Calculated properties

formula	space group	functional	result
gadolinium dioxymonocyanamide	P63/mmc	DFT-r2SCAN	in-plane (ab) hole effective mass 3.3 m0; hole effective mass along c 2.5 m0
Y2AlGe3	Pnma	DFT-r2SCAN	Y 4d projected DOS at the Fermi level (states/eV per Y atom) 0.53; Al 3p projected DOS at the Fermi level (states/eV per Al atom) 0.13; Ge 4s projected DOS at the Fermi level (states/eV per Ge atom) 0.027; Ge 4p projected DOS at the Fermi level (states/eV per Ge atom) 0.23